DFT results

Crystal; Case; Functional; net spin magnetization summed over all N sites [electrons]; net spin magnetization summed over all Si sites [electrons]; net spin magnetization summed over all Y sites [electrons]
beta-silicon nitride; Y incorporated on the Si sublattice (Y(Si)), Q = 0, S = 1/2, point group ~Cs; DD-PBE0 on HSE06 geometries; 1.00; 0.00; -0.01